We ran RPBE ΔSCF on r2SCAN+rVV10 geometries on a surface Ti atom (bonded to 5 N, and to O of the adsorbate; 0.1 Å below the adsorbate-free surface's top heavy atom; one of 2 alike) beside reacted CF3COOH (split into C2F3O2 (on Ti) and H (on N)) on TiN(100) (clean surface) (θ = 0.86 nm⁻²) (remark: its lab check passed, but had no case like this; its calibration, in a metal, may not carry over; other products may be lower) and found that its core-level Ti 2p3/2 binding energy (from the Fermi level, calibrated to one measured line) is 454.93 eV.

We ran r2SCAN ΔSCF on r2SCAN+rVV10 geometries on a surface Ti atom (bonded to 8 Si, and to Cl and Zr of the adsorbate; level with the adsorbate-free surface's top heavy atom; one of 2 alike) beside intact adsorbed ZrCl4 on clean C54-TiSi2(001) slab (θ = 0.64 nm⁻²) (remark: its lab check passed, but had no case like this; the thin slab distorts; the surface is metastable, as it has a lower form; partly dissociated, with a bond stretched by over 18%; its calibration, in a metal, may not carry over) and found that its core-level Ti 2p3/2 binding energy (from the Fermi level, calibrated to one measured line) is 453.96 eV.